When ordered CdS$_{0.4}$Se$_{0.6}$ (R3m, No. 160) ((0001)-plane biaxial strain: -0.5%) is calculated with r2SCANh, the theoretical energy gap is 1.59 eV.

When silicon carbide (SiC) (P3m1, No. 156) ((11$\bar{2}$0)-plane biaxial strain: +3%) is calculated with r2SCAN, the lowest zone-centre optic mode frequency (negative when imaginary) is 167.7 cm⁻¹.

When Be2SeTe (I-42d) is calculated with PBEsol, the E$_{form}$ is -0.56 eV per atom.

We ran r2SCAN on BY$_5$ (R$\bar{3}$m, No. 166) and found that its theoretical energy gap is 0.00 eV.

When AlBInSb$_3$ (Pmn2$_1$, No. 31) is calculated with r2SCAN, the ρ is 5.327 g cm⁻³, the average nearest-neighbor distance ⟨d$_{NN}$⟩ is 2.487 Å, the a is 4.206 Å, the lattice parameter b is 12.89 Å, the c-axis length is 5.954 Å and the mean first-shell distance ⟨R⟩ for the Sb site is 2.531 Å.

When AlMg$_3$Sc$_3$Zn$_2$ (P$\bar{6}$2m, No. 189) (in the unit cell of Mg$_3$Y$_3$Zn$_2$Al) is calculated with HSEsol, the average DOS within approximately ±0.2 eV of the Fermi level is 0.414 states/eV per atom.

When Ga5BSb6 (Pmm2) is calculated with HISS+SOC, the theoretical energy gap is 0.75 eV.

When CuAlSn (F-43m) is calculated with PBEsol, the theoretical energy gap is 0.00 eV.

We ran PBEsol on CaO$_6$SW (P3, No. 143) and found that its incompressibility is 56 GPa.

When Ag$_2$GeHgS$_2$Te$_2$ (C2, No. 5) (ε = -4.5% along [010], all other strain components zero) is calculated with optB86b-vdW, the theoretical energy gap is 0.25 eV.

We ran LDA on CaCuSiGe2 (I4mm) and found that its average DOS within approximately ±0.2 eV of the Fermi level is 0.235 states/eV per atom.

We ran PBEsol on VCu (Cmmm) (on the lattice of VIr) and found that its average DOS within approximately ±0.2 eV of the Fermi level is 1.362 states/eV per atom and its mean magnitude of the group velocity on the Fermi surface is 1.836 10⁵ m/s.

We ran PBEsol on ordered Ba$_{0.25}$Ca$_{0.75}$Se (P4/mmm, No. 123) and found that its CBM effective mass is 0.39 m₀.

We ran BEEF-vdW on CdSiSr (P6$_3$/mmc, No. 194) (remark: without LO-TO splitting) and found that its maximum zone-center phonon frequency (no LO-TO splitting) is 260 cm⁻¹.

We ran EAM (force field) on Hg2CuTi-type AlCoTi$_2$ and found that its lowest zone-centre optic mode frequency (negative when imaginary) is 155.8 cm⁻¹.

When AsS$_2$Sb$_2$ (C2/m, No. 12) is calculated with LDA (remark: doubtful: it includes the strain energy of another functional's geometry), the E$_{form}$ is -0.23 eV per atom.